Simulation summary

Ga2N (P222_1) by r2SCAN → ρ_calc 6.01 g/cm^3, energy above the convex hull of competing phases 35 meV per atom, cohesive energy (E_coh) 3.89 eV per atom, electronic DOS g(E_F) 0.08 per eV per atom
K5SiN3 (P2_1/m) by r2SCAN → ρ_calc 1.46 g/cm^3, energy above the convex hull of competing phases 25 meV per atom, cohesive energy (E_coh) 2.99 eV per atom, electronic DOS g(E_F) 0.20 per eV per atom
VCr2MnTe4 (P-1) by r2SCAN → ρ_calc 6.24 g/cm^3, energy above the convex hull of competing phases 68 meV per atom, cohesive energy (E_coh) 3.44 eV per atom
AlInCo2O6 (P-1) by r2SCAN+U → ρ_calc 5.32 g/cm^3, energy above the convex hull of competing phases 141 meV per atom
Ca2Sr3O5 (P6_3/mmc) by r2SCAN → ρ_calc 4.47 g/cm^3, energy above the convex hull of competing phases 42 meV per atom, cohesive energy (E_coh) 5.41 eV per atom
SnP2S7 (P2/c) by r2SCAN+rVV10 → ρ_calc 2.50 g/cm^3, energy above the convex hull of competing phases 93 meV per atom, cohesive energy (E_coh) 3.45 eV per atom
Cu4AuPO4 (P-1) by r2SCAN+rVV10 → ρ_calc 7.53 g/cm^3, energy above the convex hull of competing phases 46 meV per atom, cohesive energy (E_coh) 4.61 eV per atom, electronic DOS g(E_F) 0.10 per eV per atom
Ga2O (I-42d), no spin by r2SCAN → ρ_calc 5.83 g/cm^3, cohesive energy (E_coh) 3.64 eV per atom, electronic DOS g(E_F) 0.046 per eV per atom [expt.: Ga2O (phase not stated): density 4.77 g/cm³]
BeMgSiC2 (P3m1) by r2SCAN → ρ_calc 2.99 g/cm^3, energy above the convex hull of competing phases 59 meV per atom, cohesive energy (E_coh) 5.23 eV per atom
Nb2HfO5 (P-1) by r2SCAN → ρ_calc 6.52 g/cm^3, energy above the convex hull of competing phases 140 meV per atom, cohesive energy (E_coh) 7.08 eV per atom
MgCu2SiTe4 (I-4) by r2SCAN+rVV10 → ρ_calc 5.22 g/cm^3, energy above the convex hull of competing phases 39 meV per atom, cohesive energy (E_coh) 3.42 eV per atom
TiCaSe2 (C2/m) by r2SCAN → ρ_calc 4.56 g/cm^3, energy above the convex hull of competing phases 76 meV per atom, cohesive energy (E_coh) 4.68 eV per atom, electronic DOS g(E_F) 0.33 per eV per atom
In5KS8 (C2/m) by r2SCAN → ρ_calc 4.31 g/cm^3, energy above the convex hull of competing phases -2 meV per atom, cohesive energy (E_coh) 3.49 eV per atom
LiAl(SO3)2·10H2O (P1) by r2SCAN+rVV10 → ρ_calc 2.01 g/cm^3, cohesive energy (E_coh) 3.88 eV per atom
ZnRh3MgY (R3m) by r2SCAN → ρ_calc 8.08 g/cm^3, energy above the convex hull of competing phases 40 meV per atom, cohesive energy (E_coh) 4.52 eV per atom, electronic DOS g(E_F) 0.80 per eV per atom
MoCaO3 (P2_1/m) by r2SCAN+rVV10 → ρ_calc 5.47 g/cm^3, energy above the convex hull of competing phases 45 meV per atom, cohesive energy (E_coh) 6.00 eV per atom [expt.: MoCaO3 (perovskite type, Pnma): density 5.171 g/cm³ (X-ray cell volume)]
TiGeO4 (P2/c) by r2SCAN → ρ_calc 5.27 g/cm^3, cohesive energy (E_coh) 5.86 eV per atom
Sn5Ge4 (P-3) by r2SCAN → ρ_calc 5.49 g/cm^3, cohesive energy (E_coh) 3.46 eV per atom, electronic DOS g(E_F) 0.157 per eV per atom
Fe3BiO6 (P2_12_12_1) by r2SCAN+U+rVV10 → ρ_calc 6.91 g/cm^3
Al6Rh4FeLi (P4/mmm) by PBEsol → ρ_calc 6.86 g/cm^3, energy above the convex hull of competing phases 34 meV per atom, electronic DOS g(E_F) 0.34 per eV per atom
Zr2CaS3 (P6_3/mmc) by r2SCAN → ρ_calc 4.64 g/cm^3, energy above the convex hull of competing phases 95 meV per atom, cohesive energy (E_coh) 5.67 eV per atom, electronic DOS g(E_F) 0.05 per eV per atom
CrB (Cmcm) by r2SCAN → ρ_calc 6.31 g/cm^3, cohesive energy (E_coh) 5.26 eV per atom, electronic DOS g(E_F) 0.53 per eV per atom [expt.: density 6.2 g/cm³ (single crystal)]
Ni2Fe3N (C2/m) by r2SCAN → ρ_calc 7.84 g/cm^3, energy above the convex hull of competing phases 113 meV per atom, cohesive energy (E_coh) 4.69 eV per atom, electronic DOS g(E_F) 0.71 per eV per atom
scrutinyite-type SnO2 by r2SCAN+rVV10 → ρ_calc 7.09 g/cm^3, cohesive energy (E_coh) 4.99 eV per atom [expt.: SnO2 (P42/mnm): cohesive energy 1381.1 kJ/mol, or 4.7714 eV per atom (standard enthalpy of atomisation at 298 K); SnO2 (cassiterite, P42/mnm): density 6.99 g/cm³ (pure material)]
O2Al2F8 (C2) by r2SCAN+rVV10 → ρ_calc 2.60 g/cm^3, energy above the convex hull of competing phases 85 meV per atom, cohesive energy (E_coh) 4.25 eV per atom
Be2AlGe2N5 (P21) by r2SCAN → ρ_calc 4.58 g/cm^3, energy above the convex hull of competing phases 11 meV per atom
Rb8Ba6Lu6PdTe7O42 (R-3) by r2SCAN → ρ_calc 7.11 g/cm^3, energy above the convex hull of competing phases 31 meV per atom, cohesive energy (E_coh) 4.90 eV per atom
Au3V (P4/mmm) by r2SCAN+rVV10 → ρ_calc 16.09 g/cm^3, cohesive energy (E_coh) 4.22 eV per atom, electronic DOS g(E_F) 0.367 per eV per atom
CuAuCrO5 (R-3) by r2SCAN+U → ρ_calc 4.84 g/cm^3, energy above the convex hull of competing phases 75 meV per atom
Bi2Pb2Pd5CoSe4 (P2/m) by r2SCAN → ρ_calc 9.67 g/cm^3, cohesive energy (E_coh) 3.58 eV per atom, electronic DOS g(E_F) 0.266 per eV per atom
ScY3Si3 (Pnma) by r2SCAN → ρ_calc 4.19 g/cm^3, energy above the convex hull of competing phases 14 meV per atom, cohesive energy (E_coh) 5.18 eV per atom, electronic DOS g(E_F) 0.62 per eV per atom
La3Si3Sb (P2/m) by r2SCAN → ρ_calc 5.25 g/cm^3, energy above the convex hull of competing phases 80 meV per atom, cohesive energy (E_coh) 4.96 eV per atom, electronic DOS g(E_F) 0.41 per eV per atom